Computed values

Crystal	System	Method	Remark	Net Ru growth per cycle (200 °C) [atoms/nm²]
Ru(DMBD)(CO)<sub>3</sub>/NH<sub>3</sub> thermal ALD of Ru on Ru(0001) with an additional H<sub>2</sub> pulse at the end of each cycle	doses: 10 Pa for 2 s then 100 Pa for 10 s then 100 Pa for 10 s, with 5 s purges, dmbd: 2,3-dimethylbutadiene	a mean-field microkinetic model on rev-vdW-DF2 (worse than guessing on published processes)	this model missed its lab check; the model has no sink for the precursor's carbon, so any that stays limits growth; no growth of Ru, with solid C favoured; that may be false, as this functional puts deposition too far uphill	0.11